Within r²SCAN, MgAl2Se4 in I-42m is found to have an energy per atom referenced to the I-4 atomic arrangement of 19.73 meV per atom.